Simulation summary

wurtzite-structure (B4) CoO(0001) with 5.7 bridging OH per nm², standing in for the native oxide of cobalt, inhibitor layer of butanethiol (bound by BuSH + OH* → C4H9S* + H2O), supercell area of 1.40 nm² / r²SCAN+rVV10 (remark: this method missed its lab check on layers' densities and losses) / reaction energy per added molecule (from 4.3 to 5 per nm²): -1.28 eV / reaction energy per added molecule (from 5 to 5.7 per nm²): -0.90 eV
initially clean monoclinic ZrO<sub>2</sub>(-111) with 10.5 HBr per nm² adsorbed, cell area 1.33 nm² / HSE06//r²SCAN+rVV10 (remark: a rebuilt layer, which a real surface needn't reach) / highest occupied level of the slab's upper half (relative to vacuum): -8.10 eV / lowest unoccupied level of the slab's upper half (relative to vacuum): -4.43 eV
fragmentation of surface-bound Al(iPr-amd)(C<sub>2</sub>H<sub>5</sub>) into Al(C<sub>2</sub>H<sub>5</sub>) and iPr-amd adsorbates on the (110) face of CoAl (Al/Co-terminated), iPr-amd: N,N'-diisopropylacetamidinate / RPBE//rev-vdW-DF2 (remark: this method puts whole depositions too far uphill) / reaction energy (each species adsorbed separately): 0.36 eV
gaseous SnCl2Br2, name: dibromodichlorotin / ωB97M-V//ωB97X-D3(BJ) / Br 4p share of the extra electron's orbital in the relaxed anion: 42 % / Sn 5s share of the extra electron's orbital in the relaxed anion: 33 % / Cl 3p share of the extra electron's orbital in the relaxed anion: 12 % / Sn 5p share of the extra electron's orbital in the relaxed anion: 9 % / root-mean-square radius of the extra electron's orbital in the relaxed anion: 2.5 Å
amorphous In-Ga-Zn oxide (In:Ga:Zn = 3:1:2), O atom (bonded to 3 In and 1 Zn; 2.48 Å from the defect) at an O vacancy holding two H (charge 0; as two H on metals; the missing O was bonded to 2 In and 1 Ga; nearest metals Ga at 1.8 Å, In at 2.1 Å, In at 2.4 Å, Ga at 3.4 Å and Zn at 3.5 Å) / r2SCAN (remark: such values missed their lab check; a learned potential made the glass) / quadrupole coupling C_Q of ¹⁷O: 3.95 MHz / field-gradient asymmetry η: 0.44
gas-phase negative-ion formation process CoI + e⁻ → I⁻ + Co / PBE0-D3(BJ)//ωB97X-D3(BJ) (remark: not checked against measurements) / thermochemical threshold energy at 0 K: -0.19 eV
adsorbate-free Cu(111), O atom (bonded to H and O) of intact adsorbed H2O2, coverage 1.14 × 10¹⁴ cm⁻² / RPBE ΔSCF on r²SCAN+rVV10 geometries (remark: not checked against measurements; at best metastable, as a reacted form is lower) / core-level O 1s binding-energy shift (relative to O bonded to H and O in gaseous H2O2, after adding the adsorbate-free surface's work function): -4.27 eV
CCHCHCHC* dissociation to CHCHCHC* + C* on C49-TiSi<sub>2</sub>(021) (Si termination, a < c < b setting) / harmonic transition-state theory on RPBE//rev-vdW-DF2 / log10 of the forward rate constant in s⁻¹ (200 °C): 2.2 / log10 of the forward rate constant in s⁻¹ (300 °C): 4.1 / log10 of the forward rate constant in s⁻¹ (400 °C): 5.4 / log10 of the backward rate constant in s⁻¹ (300 °C, per site at unit coverages): 5.0
the aqueous cleavage of the Ge-H bond of GeH(SiH3)F-H (a cluster model of SiGe) by OH⁻, 3 further explicit waters, etchant at 1 mol/L, associative path / PBE0-D3(BJ)/SMD//B3LYP-D4 (remark: this method missed its lab check; ωB97M-V's barriers for Ge and SiGe are far above those from measured etch rates) / Gibbs energy barrier at 25 °C (largest rise from the reactants or any minimum reached first): 88.7 kJ/mol / log10 of the Eyring rate per bond in s⁻¹ (25 °C, 1 mol/L of etchant): -2.7
MoI(a) → Mo(a) + I(a) dissociation step on the Si-terminated (112) facet of tetragonal MoSi<sub>2</sub> / rev-vdW-DF2 / Mo-I distance in the transition state (breaking bond): 3.88 Å / magnitude of the transition state's imaginary frequency (rigid slab): 19 cm-1 / net Bader charge on the adsorbate in the transition state: -0.31 e / zero-point correction to the forward barrier: -0.01 eV
gaseous Nb(NMe2)4, name: tetrakis(dimethylamido)niobium / PBE0-D3(BJ)//ωB97X-D3(BJ) (remark: not checked against measurements; a ground state's spin is unsure; the ion is at best metastable) / adiabatic electron affinity: -0.31 eV / anion vertical detachment energy: 0.08 eV
ordered Hf<sub>0.5</sub>Zr<sub>0.5</sub>O<sub>2</sub> (Pc, no. 7), H<sub>i</sub>, spin-polarized, total moment 0 μB at charge state +1 and 1 μB at charge state 0 / HSE06 (remark: one charge is never the lowest (negative U); from an extrapolated curve; such barriers missed their lab check, and real ones can be far lower) / classical capture barrier from the configuration-coordinate curves (electron capture at charge +1): 0.10 eV / Marcus capture barrier (electron capture at charge +1): 0.12 eV
amorphous phase of In-Ga-Zn-O with 1:1:4 cation stoichiometry, Zn atom (bonded to 4 O and 1 H; to 5 O without the defect; 1.79 Å from the defect) at an O vacancy holding one H (charge +1; as H on metal; the missing O was bonded to 4 Zn; nearest metals Zn at 1.9 Å, Zn at 2.1 Å, Zn at 2.4 Å, Zn at 2.8 Å and Zn at 2.9 Å) / r2SCAN (remark: such values missed their lab check; a learned potential made the glass) / quadrupole coupling C_Q of ⁶⁷Zn: -9.1 MHz / field-gradient asymmetry η: 0.52
methylated amorphous SiO<sub>2</sub> with 2.8 × 10¹⁴ Si-CH<sub>3</sub>/cm² and 1.4 × 10¹⁴ OH/cm² (SiOCH model), reaction [C4H12NSi]* + Ru(chd)(CO)3 → [C4H12NSi]Ru(chd)(CO)2* + CO (Ru(chd)(CO)3 = tricarbonyl(1,3-cyclohexadiene)ruthenium) at a full inhibitor layer of bis(dimethylamino)dimethylsilane (bound by SiMe2(NMe2)2 + H* → SiC4H12N* + C2H7N; 0.7 per nm²), supercell area 1.45 nm², p<sub>gas</sub> = 10 Pa / transition-state theory on rev-vdW-DF2//r²SCAN+rVV10 (remark: not checked against measurements; an unconfirmed saddle; one patch of a glass that a learned potential made; the slab may have a lower form; with estimated vibrations) / Arrhenius activation energy of the reaction from the adsorbed state (250 °C): 1.84 eV / log10 of the rate constant of the reaction from the adsorbed state in s⁻¹ (250 °C): -5.0 / log10 of the reverse rate constant in s⁻¹ (250 °C): 6.9 / log10 of the reaction probability per collision (250 °C): -18.8
Hf<sub>2</sub>CuGe<sub>4</sub> (Cmcm, no. 63), after r2SCAN structural relaxation, unit cell with c < a < b / r²SCAN with spin–orbit coupling + Boltzmann transport with a constant relaxation time (remark: the same calculation in r2SCAN missed its lab check on Hall coefficients for a constant mean free path; a component's sign depends on the scattering that is assumed; so anisotropic that a polycrystal's value can lie far from the mean) / ordinary weak-field Hall coefficient at 295 K (negative if electron-like) (field along a): 9.66 ×10⁻¹⁰ m³/C / ordinary weak-field Hall coefficient at 295 K (negative if electron-like) (field along b): -1.14 ×10⁻¹⁰ m³/C / ordinary weak-field Hall coefficient at 295 K (negative if electron-like) (field along c): 8.68 ×10⁻¹⁰ m³/C / ordinary weak-field Hall coefficient at 295 K (negative if electron-like) (averaged over directions): 5.74 ×10⁻¹⁰ m³/C
the gas-phase dissociative ionization e⁻ + GeH3(NEtMe) → GeH2(NEtMe) + H⁺ + 2 e⁻ / B2GP-PLYP-D3(BJ)//ωB97X-D3(BJ) (remark: not checked against measurements) / thermochemical threshold energy at 0 K: 16.86 eV
InGaZnO<sub>4</sub> with an amorphous structure, O atom (bonded to 2 In and 1 Ga; 3.76 Å from the defect) at an O vacancy (charge +2; the missing O was bonded to 2 In and 2 Zn; nearest metals Zn at 2.2 Å, In at 2.4 Å, In at 2.4 Å, Ga at 3.0 Å and Zn at 3.5 Å) / LAK on r²SCAN geometries (remark: such values missed their lab check; a learned potential made the glass; includes a lasting rearrangement of the glass) / quadrupole coupling C_Q of ¹⁷O: 4.37 MHz
a-In-Ga-O (cation ratio In:Ga = 1:1), O atom (neighbours Ga at 1.90 Å (which has 4 O), Ga at 1.96 Å (4 O), In at 2.27 Å (5 O), In at 2.32 Å (5 O); 2.5 Å from the defect) at an O vacancy (charge +2; the missing O was bonded to 1 In and 2 Ga; nearest metals In at 2.1 Å, Ga at 2.2 Å, Ga at 2.3 Å, Ga at 2.7 Å and Ga at 3.2 Å) / r2SCAN (remark: such values missed their lab check; a learned potential made the glass; includes a lasting rearrangement of the glass; the sign means little, as η is near 1) / quadrupole coupling C_Q of ¹⁷O: -1.85 MHz / field-gradient asymmetry η: 0.90
hydroxylated h-La<sub>2</sub>O<sub>3</sub>(0001) (rearranged, surface OH) after OH → Cl substitution at 5.0 nm⁻², cell area 1.20 nm² / r²SCAN+rVV10 (remark: a rebuilt layer, which a real surface needn't reach) / number of broken back bonds in the cell: 2
the gas-phase reaction Ga(NMe2)3 → GaH(NMe2)2 + MeN=CH2 / transition-state theory on r²SCAN-D4//PBE0-D3(BJ) (remark: not checked against measurements) / log10 of the high-pressure rate constant in s⁻¹ (200 °C): -5.8 / log10 of the high-pressure rate constant in s⁻¹ (300 °C): -2.4 / log10 of the high-pressure rate constant in s⁻¹ (400 °C): 0.0
bare Co(0001) substrate, ordered monolayer of the phosphonic acid C8H19O3P (R-PO(OH)2 → RPO3H* + ½ H2, R = octyl) / rev-vdW-DF2 (remark: not checked against measurements; a small difference, which magnifies errors) / reaction energy per added molecule (on going from 3.17 to 3.81 per nm², negative if favourable): -2.2 eV / reaction energy per added molecule (on going from 3.81 to 4.76 per nm², negative if favourable): -2.7 eV
an isolated pair of neutral N and Os atoms, lowest electronic state found, head-on collision, by centre-of-mass energy / scalar-relativistic ωB97M-V (remark: not checked against measurements) / distance of closest approach (at 300 eV): 0.663 Å / distance of closest approach (at 1000 eV): 0.4638 Å / distance of closest approach (at 3000 eV): 0.3129 Å
the reaction Rh(cod)(Cp)* → Rh(cyclo[CCHCHCHCH])(cod)* + H* on Rh(111) precovered with 3.8 NH per nm², 1.57 nm² cell, cod: 1,5-cyclooctadiene / RPBE//rev-vdW-DF2 (remark: any barrier to entering the layer is left out) / energy of the transition state relative to the gas-phase reactant: 1.09 eV
adsorbate-free Mo(110), Cl atom (bonded to Ta, and to 2 Mo of the surface; one of 2 alike) of intact adsorbed TaCl5, coverage 0.89 × 10¹⁴ cm⁻² / r²SCAN+rVV10 (remark: at best metastable, as a reacted form is lower) / bond length Cl-Ta: 2.53 Å / shortest bond length Cl-Mo (to the surface): 2.56 Å / longest bond length Cl-Mo (to the surface): 2.75 Å / height above the adsorbate-free surface's top heavy atom: 2.3 Å